## anatase TiO$_{2}$ (I41/amd) with Si at 1.56% of the Ti positions and a dopant density of 4.6 × 10²⁰ /cm³, periodic array of neutral dopants, at the undoped r2SCAN lattice, no spin-orbit coupling
LAK on r2SCAN geometries results
remark: not checked against measurements
rms electron–defect scattering matrix element of the dopant multiplied by supercell volume Ω, for q = 0.66 Å⁻¹ at 0.12 eV from the conduction band edge: 36 eV Å³

## Br-doped CdTe (F-43m, 9.0×10²⁰ cm⁻³, 6.25% of Te sites substituted), periodic array of neutral dopants, at the undoped r2SCAN+rVV10 lattice, no spin-orbit coupling
TASK on r2SCAN geometries results
remark: not checked against measurements
rms electron–defect scattering matrix element of the dopant multiplied by supercell volume Ω, for q = 0.96 Å⁻¹ at 1.06 eV from the conduction band edge: 68 eV Å³

## rutile GeO$_{2}$ (P42/mnm) containing 7.5×10²⁰ cm⁻³ substitutional H on O sites (1.04% site fraction), periodic array of neutral dopants, at the undoped r2SCAN lattice, no spin-orbit coupling
r2SCAN meta-GGA results
remark: not checked against measurements
rms electron–defect scattering matrix element of the dopant multiplied by supercell volume Ω, for q = 0.62 Å⁻¹ at 1.07 eV from the conduction band edge: 220 eV Å³

## α-Ga$_{2}$O$_{3}$ (R-3c) with Zr at 3.12% of the Ga positions and a dopant density of 1.3 × 10²¹ /cm³, periodic array of neutral dopants, at the undoped r2SCAN lattice, no spin-orbit coupling
LAK on r2SCAN geometries results
remark: not checked against measurements
rms electron–defect scattering matrix element of the dopant multiplied by supercell volume Ω, for q = 0.70 Å⁻¹ at 1.31 eV from the conduction band edge: 45 eV Å³

## ZnTe (F-43m) with I on 6.25% of the Te sites (1.1×10²¹ cm⁻³), periodic array of neutral dopants, at the undoped r2SCAN+rVV10 lattice, no spin-orbit coupling
HSE06 on r2SCAN geometries results
remark: not checked against measurements
rms electron–defect scattering matrix element of the dopant multiplied by supercell volume Ω, for q = 1.03 Å⁻¹ at 0.39 eV from the conduction band edge: 32 eV Å³

## ZnTe (F-43m) with Br on 6.25% of the Te sites (1.1×10²¹ cm⁻³), periodic array of neutral dopants, at the undoped r2SCAN+rVV10 lattice, no spin-orbit coupling
HSE06 on r2SCAN geometries results
remark: not checked against measurements
rms electron–defect scattering matrix element of the dopant multiplied by supercell volume Ω, for q = 1.03 Å⁻¹ at 0.39 eV from the conduction band edge: 97 eV Å³

## ZnO:Mn (P63mc, [Mn] = 2.6×10²¹ cm⁻³, 6.25% of Zn sites), periodic array of neutral dopants, at the undoped r2SCAN lattice, no spin-orbit coupling
TASK on r2SCAN geometries results
remark: not checked against measurements
rms electron–defect scattering matrix element of the dopant multiplied by supercell volume Ω, for q = 0.60 Å⁻¹ at 1.05 eV from the conduction band edge: 29 eV Å³

## cubic SrTiO$_{3}$ (Pm-3m) doped with H on 4.17% of the O sites (2.1×10²¹ cm⁻³), periodic array of neutral dopants, at the undoped r2SCAN lattice, no spin-orbit coupling
HSE06 on r2SCAN geometries results
remark: not checked against measurements
rms electron–defect scattering matrix element of the dopant multiplied by supercell volume Ω, for q = 0.80 Å⁻¹ at 0.09 eV from the conduction band edge: 5 eV Å³